{"compound": "Fe3Au", "space_group": "Pm-3m", "method": "PBEsol", "DOS near EF (about ±0.2 eV) [states/eV per atom]": 0.933, "near-EF spin polarization [%]": -66.38, "shear modulus (VRH average) [GPa]": 79.74, "aggregate Young's modulus Y (VRH) [GPa]": 211.5, "C11 [GPa]": 259.0, "C12 [GPa]": 174.7}
{"compound": "Mn3Co3Sn2", "space_group": "P4mm", "method": "PBE", "remark": "not the ground state; doubtful: it includes the strain energy of another functional's geometry", "formation energy from the elements [eV atom⁻¹]": 0.13}
{"compound": "SbFeNi2O6", "space_group": "R3", "system": "-2% biaxial strain in the (0001) plane", "method": "PET-OMat-S (machine-learned potential)", "strain-induced change in total energy [meV per atom]": 9.185, "mean in-plane stress (negative in compression) [GPa]": -6.896}
{"compound": "BaSrZr2O6", "space_group": "Fm-3m", "system": "+1.12% shear strain between [110] and [001]", "method": "PBEsol", "nearest-neighbor distance averaged over all atoms [angstrom]": 2.246, "shortest O–neighbor distance in the first coordination shell [angstrom]": 2.076, "longest O–neighbour distance in the first coordination sphere [angstrom]": 2.076}